First-principles data

magnesium mercury sulfide (MgHg₂S₃) (space group Cm, #8) by PET-MAD-S 1.6 (machine-learned potential) => B0 56 GPa
nickel indium carbide (Ni₆In₂C) (space group Fm-3m, #225), (111) surface plane, thickness t = 8.6 Å by PET-OMat-S (machine-learned potential) => γ_surf 1.25 J m-2
MnFe2Al3, (101) film, about 8 Å thick ({310} on the underlying cubic axes), with In for the outermost Al by AM05 => average DOS within approximately ±0.2 eV of the Fermi level 1.098 states/eV per atom, spin polarisation of the electronic states near the Fermi level -53.61 %, largest atomic spin magnetic moment 2.742 μ_B
hafnium zirconium aluminum nitride (Hf₂ZrAlN) (space group Cmc2₁, #36) by r2SCAN meta-GGA => mean atomic volume 16.9 Å^3/atom
Sc3InGa2N6 (space group Pm) by r2SCAN meta-GGA => lattice constant a 4.499 Å, lattice parameter b 4.482 Å, unit cell dimension c 6.934 Å
barium strontium sulfide (BaSr₃S₄) (space group P4/mmm, #123), neutral Sr vacancy (V_Sr) (site 1 of 2), 32-site supercell by r2SCAN meta-GGA => mean outward displacement of first-shell atoms from the defect site 0.127 Å, maximum change in position of a host atom 0.138 Å
CdSnPAs (space group P1, #1), Bi replacing P (Bi_P), 1-in-10 replacement by MS1 (remark: doubtful: it includes the strain energy of another functional's geometry) => energy of substitution 0.63 eV
marcasite-type NiSe₂(001) surface (space group Pnnm, #58), thickness t = 9.1 Å by DFT (PBEsol) => theoretical band gap 0.00 eV
calcium magnesium molybdenum oxide (CaMgMo₂O₈) (space group P422, #89) by SCAN+rVV10 (remark: doubtful: the cell and its end members may not have kept one structure) => alloy formation enthalpy from the P4/nbm parent compounds CaMoO₄ and MgMoO₄ 21.88 meV atom⁻¹
TiIr₂Ga intermetallic (space group I4/mmm, #139) by r2SCAN meta-GGA => average DOS within approximately ±0.4 eV of the Fermi level 0.251 states/eV per atom, Hill shear modulus 117.2 GPa, polycrystalline Young's modulus (Hill) 304.5 GPa, C11 371.2 GPa, C12 200.5 GPa, C13 187.1 GPa
MgTaIrZn intermetallic (space group F-43m, #216), (110) surface plane, thickness t = 4.4 Å by DFT-LDA => theoretical band gap 0.00 eV
Ga2TeSe (space group P63mc), sheet, 1 layer by HSE06+D3 (remark: doubtful) => electron affinity 3.86 eV